Simulation summary

Within r2SCAN on r2SCAN+rVV10 geometries, a surface Si atom (bonded to 3 N, and to F of the adsorbate; 0.1 Å above the adsorbate-free surface's top heavy atom) beside intact adsorbed HF on beta-Si3N4 (10-10) (clean surface) (coverage 0.76 per nm²) (remark: at best metastable, as a reacted form is lower) is found to have a ground-state Bader charge of Si of 3.07 e and a Si Bader charge (core-hole state, incl. hole charge) of 3.03 e.

Within r2SCAN on r2SCAN+rVV10 geometries, a surface Si atom (bonded to 3 Co and 2 Si, and to Cl of the adsorbate; 0.1 Å below the adsorbate-free surface's top heavy atom; one of 2 alike) beside intact adsorbed WOCl4 on clean CoSi2(111) surface with Si–Co–Si trilayer termination (coverage 0.91 per nm²) (remark: partly dissociated, with a bond stretched by over 18%; at best metastable, as a reacted form is lower) is found to have a ground-state Bader charge of Si of 0.71 e and a Si Bader charge (core-hole state, incl. hole charge) of -0.15 e.

A Si atom (bonded to 2 Cl, and to O of the surface) of intact adsorbed SiCl2 on amorphous HfO2 bearing 6.7 OH groups per square nanometer (coverage 0.84 per nm²) was studied in r2SCAN on r2SCAN+rVV10 geometries (remark: one small patch, and a learned potential made the glass; a bond of the surface opens), where its ground-state Bader charge of Si equals 1.67 e, its Si Bader charge (core-hole state, incl. hole charge) equals 1.60 e and its screening electrons gained by the adsorbate with the core hole (Bader count, which overstates charge transfer) equals 0.40.

A surface Si atom (bonded to 2 Si and 4 Ti, and to W of the adsorbate; 0.1 Å below the adsorbate-free surface's top heavy atom) beside reacted WCl5 (split into Cl4W (on Si and Ti) and Cl (on Ti)) on bare C54-TiSi2(001) (coverage 0.64 per nm²) was studied in r2SCAN on r2SCAN+rVV10 geometries (remark: the thin slab distorts; the surface is metastable, as it has a lower form; other products may be lower), where its ground-state Bader charge of Si equals -0.25 e and its Si Bader charge (core-hole state, incl. hole charge) equals -1.00 e.